According to PBE+D3(BJ), ε-InSe in P-6m2 has an energy of formation of -0.48 eV/atom. In the lab, InSe (phase not stated) shows a formation enthalpy of -28 kcal/mol (298 K).
At the DFT-PBEsol level, RuAg3 in Cmmm, No. 65 shows an energy of formation of 0.37 eV/atom.
According to DFT (r2SCAN), B2NAs in P-6m2, No. 187 (remark: doubtful: it includes the strain energy of another functional's geometry) has an energy of formation of 0.67 eV/atom.
At the SevenNet-l3i5 (machine-learned potential) level, AlInCu2 in P2/m, No. 10 (remark: doubtful: it relaxed to a cell whose proportions differ from the given one's by over 8%) shows an energy of formation of 0.04 eV/atom.
According to DFT-PBE, Ga6Al2PAs7 in P3m1, No. 156 (remark: doubtful: it includes the strain energy of another functional's geometry) has an energy of formation of -0.38 eV/atom.
At the DFT-PBE level, rock salt niobium carbide shows an energy of formation of -0.62 eV/atom. When it is measured, the formation enthalpy is -140.7 kJ/mol (298 K).
According to DFT (LDA), Sc2In2Al3N7 in R3m, No. 160 (remark: doubtful: it includes the strain energy of another functional's geometry) has an energy of formation of -1.28 eV/atom.
At the SevenNet-0 (machine-learned potential) level, RuCoNiGe6 in P3m1 shows an energy of formation of -0.20 eV/atom.
According to DFT-PBE, Pb3SSe2 in Immm, No. 71 has an energy of formation of -0.56 eV/atom.
According to SevenNet-l3i5 (machine-learned potential), Cu4GeSiO8 in P3m1, No. 156 has an energy of formation of -1.09 eV/atom.
At the MACE-MPA-0 (machine-learned potential) level, TlInTe5 in I-4, No. 82 (I-4 ordering, 33% unlike pairs) shows an energy of formation of -0.16 eV/atom.
According to DFT (LDA), Al2AsSb in P3m1 has an energy of formation of -0.26 eV/atom.
According to DFT (LDA), W3HfSi5 in Cm, No. 8 has an energy of formation of -0.31 eV/atom.
According to SevenNet-0 (machine-learned potential), GaAlO3 in I4/mcm, No. 140 has an energy of formation of -2.05 eV/atom.
At the DFT-PBE level, Mn4GaP8 in I41/a, No. 88 shows an energy of formation of -0.15 eV/atom.
According to MACE-MPA-0 (machine-learned potential), Ag2Ga2SeS3 in P1, No. 1 (P1 ordering, 50% unlike pairs) has an energy of formation of -0.36 eV/atom.